{"compound": "wurtzite GaN", "space_group": "P63mc", "system": "Li on Ga's site next to S on N's site, charge +1, spin 1, about Cs symmetry, nucleus: Ga with 4 N at 1.93 to 1.94 Å, 1.94 Å from the atom with the most spin, mean of 4 alike", "method": "PBEsol on HSE06 geometries", "remark": "the isotropic part lacks core polarization", "isotropic ⁶⁹Ga hyperfine coupling a [MHz]": -37.6, "axial ⁶⁹Ga hyperfine coupling b (A∥ = a + 2b) [MHz]": 1.02}
{"compound": "β-Ga2O3", "system": "oxygen vacancy complexed with sulfur incorporated on the oxygen sublattice (VO–SO), charge +1, spin 1/2, on the O site with 3 Ga at a mean 1.91 Å and the O site with 3 Ga at a mean 1.91 Å, about C1 symmetry, nucleus: Ga with 5 O at 1.90 to 2.05 Å, 3.43 Å from the atom with the most spin", "method": "HSE06 hybrid DFT", "remark": "this charge is never the stable one; the isotropic part lacks core polarization", "isotropic ⁶⁹Ga hyperfine coupling a [MHz]": 207, "axial ⁶⁹Ga hyperfine coupling b (A∥ = a + 2b) [MHz]": 13.2}